Computed values

## cubic diamond (carbon), Fe interstitial (Fe_i), q = -1, 1 unpaired spin, defect density 1e20 cm⁻³, without phonon-carrier scattering
HSE06 (partly with r2SCAN force constants) + T-matrix and Boltzmann transport results
remark: the same calculation in r2SCAN missed its lab check on dopants that give free carriers; leaves out scattering by the defect's spin or reorientation; rough, as its spin state depends on the k-points
lattice thermal conductivity at 300 K (free paths limited by boundaries to 20 nm): 53.9 W/(m K)
lattice thermal conductivity at 300 K (free paths limited by boundaries to 100 nm): 115 W/(m K)
lattice thermal conductivity at 300 K (free paths limited by boundaries to 1000 nm): 175 W/(m K)

## indium gallium zinc oxide (ZnInGaO4) (R3m), Ca dopant on a Ga site (Ca_Ga), ordered host, defect charge -1, defect density 1E20/cm³, carrier scattering of phonons omitted, direction-averaged
r2SCAN + T-matrix and Boltzmann transport results
remark: this method missed its lab check on dopants that give free carriers; the defect's scattering is probably a little low; the real, disordered material conducts heat much less well
lattice thermal conductivity at 300 K (free paths limited by boundaries to 20 nm): 5.27 W/(m K)
lattice thermal conductivity at 300 K (free paths limited by boundaries to 100 nm): 9.15 W/(m K)
lattice thermal conductivity at 300 K (free paths limited by boundaries to 1000 nm): 15.4 W/(m K)

## wurtzite AlN (P63mc), W on Al's site, charge +3, no free-carrier scattering, 1e20 defects/cm³, averaged over directions
r2SCAN + T-matrix and Boltzmann transport results
remark: this method missed its lab check on dopants that give free carriers; the defect's scattering is probably a little low
lattice thermal conductivity at 300 K (free paths limited by boundaries to 20 nm): 24.1 W/(m K)
lattice thermal conductivity at 300 K (free paths limited by boundaries to 100 nm): 42.2 W/(m K)
lattice thermal conductivity at 300 K (free paths limited by boundaries to 1000 nm): 58.0 W/(m K)

## beta-gallium oxide (C2/m), Au dopant on a Ga site (Au_Ga), Ga_oct site, charge state +2, n_def = 1 × 10²⁰ cm⁻³, scattering by free carriers not included, isotropic average
PBEsol (partly with r2SCAN force constants) + T-matrix and Boltzmann transport results
remark: the same calculation in r2SCAN missed its lab check on dopants that give free carriers; the defect's scattering is probably a little low
lattice thermal conductivity at 300 K (with only the defect's force-constant change): 15.3 W/(m K)

## zinc-blende aluminum phosphide (F-43m), Na dopant on an Al site (Na_Al), [defect] = 1×10²⁰ cm⁻³, q = -2, ignoring scattering from mobile carriers
HSE06 (partly with r2SCAN force constants) + T-matrix and Boltzmann transport results
remark: the same calculation in r2SCAN missed its lab check on dopants that give free carriers
lattice thermal conductivity at 300 K (with only the defect's mass change): 104 W/(m K)

## 4H-silicon carbide, Ge dopant on a C site (Ge_C), 4H polytype, C(h) site, q = +1, 1 unpaired electron, no phonon-carrier scattering, directionally averaged
PBEsol (partly with r2SCAN force constants) + T-matrix and Boltzmann transport results
remark: the same calculation in r2SCAN missed its lab check on dopants that give free carriers; the defect's scattering is probably a little low; leaves out scattering by the defect's spin or reorientation; rough, as it's largely extrapolated to long waves; rough, as its electronic state depends on the k-points; sensitive to a small gap between the defect's levels
lattice thermal conductivity at 300 K (1e21 defects/cm³): 50.9 W/(m K)

## indium phosphide (InP), Sb dopant on an In site (Sb_In), [defect] = 1×10²⁰ cm⁻³, q = +2, ignoring scattering from mobile carriers
r2SCAN + T-matrix and Boltzmann transport results
remark: this method missed its lab check on dopants that give free carriers; the defect's scattering is probably a little low
lattice thermal conductivity at 300 K (free paths limited by boundaries to 20 nm): 4.15 W/(m K)
lattice thermal conductivity at 300 K (free paths limited by boundaries to 100 nm): 10.2 W/(m K)
lattice thermal conductivity at 300 K (free paths limited by boundaries to 1000 nm): 23.7 W/(m K)

## diamond cubic Si (Fd-3m), As on Si's site, charge +1, no free-carrier scattering
HSE06 (partly with r2SCAN force constants) + T-matrix and Boltzmann transport results
remark: the same calculation in r2SCAN missed its lab check on dopants that give free carriers
lattice thermal conductivity at 300 K (1e17 defects/cm³): 174 W/(m K)
lattice thermal conductivity at 300 K (1e18 defects/cm³): 172 W/(m K)
lattice thermal conductivity at 300 K (1e19 defects/cm³): 158 W/(m K)
lattice thermal conductivity at 300 K (1e20 defects/cm³): 107 W/(m K)
lattice thermal conductivity at 300 K (1e21 defects/cm³): 45.0 W/(m K)

## wurtzite InN (P63mc), Ge on In's site, charge +1, no free-carrier scattering, 1e20 defects/cm³
r2SCAN + T-matrix and Boltzmann transport results
remark: this method missed its lab check on dopants that give free carriers; the defect's scattering is probably a little low
lattice thermal conductivity at 300 K (perpendicular to c): 67.6 W/(m K)
lattice thermal conductivity at 300 K (along c): 72.0 W/(m K)

## zinc-blende GaAs (F-43m), Pb on Ga's site, charge +1, no free-carrier scattering, 1e20 defects/cm³
PBEsol (partly with r2SCAN force constants) + T-matrix and Boltzmann transport results
remark: the same calculation in r2SCAN missed its lab check on dopants that give free carriers; the defect's scattering is probably a little low; from a small supercell, whose images affect the defect strongly
lattice thermal conductivity at 300 K (with only the defect's force-constant change): 31.6 W/(m K)

## cubic boron arsenide, Li interstitial (Li_i), [defect] = 1×10²⁰ cm⁻³, q = +1, ignoring scattering from mobile carriers
PBEsol (partly with r2SCAN force constants) + T-matrix and Boltzmann transport results
remark: the same calculation in r2SCAN missed its lab check on dopants that give free carriers
lattice thermal conductivity at 300 K (free paths limited by boundaries to 20 nm): 21.0 W/(m K)
lattice thermal conductivity at 300 K (free paths limited by boundaries to 100 nm): 69.2 W/(m K)
lattice thermal conductivity at 300 K (free paths limited by boundaries to 1000 nm): 185 W/(m K)

## cassiterite (tin dioxide), Fe interstitial (Fe_i), q = +3, 5 unpaired e⁻, directional avg., excl. free-carrier scattering
r2SCAN + T-matrix and Boltzmann transport results
remark: this method missed its lab check on dopants that give free carriers; the defect's scattering is probably a little low; leaves out scattering by the defect's spin or reorientation
lattice thermal conductivity at 300 K (1e17 defects/cm³): 47.1 W/(m K)
lattice thermal conductivity at 300 K (1e18 defects/cm³): 46.6 W/(m K)
lattice thermal conductivity at 300 K (1e19 defects/cm³): 42.4 W/(m K)
lattice thermal conductivity at 300 K (1e20 defects/cm³): 26.4 W/(m K)
lattice thermal conductivity at 300 K (1e21 defects/cm³): 10.5 W/(m K)

## beta-silicon nitride (P63/m), Ca dopant on a Si site (Ca_Si), q = -2, defect density 1×10²⁰ cm⁻³, without phonon-carrier scattering, orientational average
PBEsol (partly with r2SCAN force constants) + T-matrix and Boltzmann transport results
remark: the same calculation in r2SCAN missed its lab check on dopants that give free carriers; the defect's scattering is probably a little low; this method makes the pure crystal's conductivity far too high
lattice thermal conductivity at 300 K (free paths limited by boundaries to 20 nm): 14.5 W/(m K)
lattice thermal conductivity at 300 K (free paths limited by boundaries to 100 nm): 23.4 W/(m K)
lattice thermal conductivity at 300 K (free paths limited by boundaries to 1000 nm): 32.9 W/(m K)

## gallium nitride (GaN), Mo dopant on a Ga site (Mo_Ga), q = +1, 2 unpaired e⁻, directional avg., excl. free-carrier scattering
HSE06 (partly with r2SCAN force constants) + T-matrix and Boltzmann transport results
remark: the same calculation in r2SCAN missed its lab check on dopants that give free carriers; the defect's scattering is probably a little low; leaves out scattering by the defect's spin or reorientation; from a small supercell, whose images affect the defect strongly
lattice thermal conductivity at 300 K (1e17 defects/cm³): 238 W/(m K)
lattice thermal conductivity at 300 K (1e18 defects/cm³): 236 W/(m K)
lattice thermal conductivity at 300 K (1e19 defects/cm³): 217 W/(m K)
lattice thermal conductivity at 300 K (1e20 defects/cm³): 144 W/(m K)
lattice thermal conductivity at 300 K (1e21 defects/cm³): 59.9 W/(m K)

## germanium (Ge), Mg interstitial (Mg_i), +2 charge state, excluding phonon scattering by free carriers
PBEsol (partly with r2SCAN force constants) + T-matrix and Boltzmann transport results
remark: the same calculation in r2SCAN missed its lab check on dopants that give free carriers; the host's gap nearly or wholly closes in this functional
lattice thermal conductivity at 300 K (1e17 defects/cm³): 49.9 W/(m K)
lattice thermal conductivity at 300 K (1e18 defects/cm³): 49.8 W/(m K)
lattice thermal conductivity at 300 K (1e19 defects/cm³): 48.5 W/(m K)
lattice thermal conductivity at 300 K (1e20 defects/cm³): 41.1 W/(m K)
lattice thermal conductivity at 300 K (1e21 defects/cm³): 26.3 W/(m K)

## gallium phosphide (GaP), Zr dopant on a Ga site (Zr_Ga), [defect] = 1×10²⁰ cm⁻³, q = +1, ignoring scattering from mobile carriers
PBEsol (partly with r2SCAN force constants) + T-matrix and Boltzmann transport results
remark: the same calculation in r2SCAN missed its lab check on dopants that give free carriers; the defect's scattering is probably a little low; from a small supercell, whose images affect the defect strongly
lattice thermal conductivity at 300 K (with only the defect's force-constant change): 35.2 W/(m K)

## AlSb (F-43m), Sn on Sb's site, charge -1, no free-carrier scattering, 1e20 defects/cm³
PBEsol (partly with r2SCAN force constants) + T-matrix and Boltzmann transport results
remark: the same calculation in r2SCAN missed its lab check on dopants that give free carriers; the change in the bonds probably reaches beyond the atoms calculated
lattice thermal conductivity at 300 K (with only the defect's mass change): 40.7 W/(m K)

## bixbyite In2O3 (Ia-3), Na on In's site, C2-symmetric In site, neutral, 1e20 defects/cm³
PBEsol (partly with r2SCAN force constants) + T-matrix and Boltzmann transport results
remark: the same calculation in r2SCAN missed its lab check
lattice thermal conductivity at 300 K (with only the defect's mass change): 12.3 W/(m K)
lattice thermal conductivity at 300 K (with only the defect's force-constant change): 9.91 W/(m K)

## aluminum arsenide (AlAs), C dopant on an Al site (C_Al), 1 × 10²⁰ cm⁻³ neutral defects, each with 1 unpaired spin
HSE06 (partly with r2SCAN force constants) + T-matrix and Boltzmann transport results
remark: the same calculation in r2SCAN missed its lab check; leaves out scattering by the defect's spin or reorientation; the change in the bonds probably reaches beyond the atoms calculated; from a small supercell, whose images affect the defect strongly
lattice thermal conductivity at 300 K (with only the defect's mass change): 91.2 W/(m K)
lattice thermal conductivity at 300 K (with only the defect's force-constant change): 55.6 W/(m K)

## boron nitride (BN) (F-43m), C dopant on a B site (C_B), charge-neutral, 1 unpaired spin
PBEsol (partly with r2SCAN force constants) + T-matrix and Boltzmann transport results
remark: the same calculation in r2SCAN missed its lab check; leaves out scattering by the defect's spin or reorientation
lattice thermal conductivity at 300 K (1e17 defects/cm³): 868 W/(m K)
lattice thermal conductivity at 300 K (1e18 defects/cm³): 864 W/(m K)
lattice thermal conductivity at 300 K (1e19 defects/cm³): 828 W/(m K)
lattice thermal conductivity at 300 K (1e20 defects/cm³): 625 W/(m K)
lattice thermal conductivity at 300 K (1e21 defects/cm³): 301 W/(m K)

## zinc oxide (ZnO), As dopant on an O site (As_O), charge state 0, 1 unpaired electron, defect density 1e20 cm⁻³, isotropic average
HSE06 (partly with r2SCAN force constants) + T-matrix and Boltzmann transport results
remark: the same calculation in r2SCAN missed its lab check; leaves out scattering by the defect's spin or reorientation
lattice thermal conductivity at 300 K (free paths limited by boundaries to 20 nm): 8.22 W/(m K)
lattice thermal conductivity at 300 K (free paths limited by boundaries to 100 nm): 13.2 W/(m K)
lattice thermal conductivity at 300 K (free paths limited by boundaries to 1000 nm): 18.2 W/(m K)

## zinc-blende BP (F-43m), vacancy on B's site, charge -3, no free-carrier scattering
PBEsol (partly with r2SCAN force constants) + T-matrix and Boltzmann transport results
remark: the same calculation in r2SCAN missed its lab check on dopants that give free carriers; from a small supercell, whose images affect the defect strongly; a lower structure may have been missed; this charge state may not be the stable one
lattice thermal conductivity at 300 K (1e17 defects/cm³): 492 W/(m K)
lattice thermal conductivity at 300 K (1e18 defects/cm³): 465 W/(m K)
lattice thermal conductivity at 300 K (1e19 defects/cm³): 346 W/(m K)
lattice thermal conductivity at 300 K (1e20 defects/cm³): 163 W/(m K)
lattice thermal conductivity at 300 K (1e21 defects/cm³): 56.2 W/(m K)